Task: estimate the DFT-PBEsol result for IrCo4 (I4/m).
Answer: magnetic moment per atom 1.01 μB/atom

Q: What does DFT-PBEsol give for monoclinic KLaRu2O6 (C2/m)?
A: The magnetic moment per atom is 0.40 μB/atom.

Task: estimate the MS1 result for Ag12In3Bi (Im-3m) (-3.6% uniaxial strain along [001], other dimensions held) (remark: doubtful: the k-mesh, or the interpolation on it, may be too coarse).
Answer: density of states within about 0.4 eV of the Fermi energy 0.287 states/eV per atom

Q: What does PET-OMAD-S (machine-learned potential) give for SrLaNaSTe2 (Cmcm) (remark: without LO-TO splitting)?
A: The maximum zone-center phonon frequency (no LO-TO splitting) is 269 cm^-1.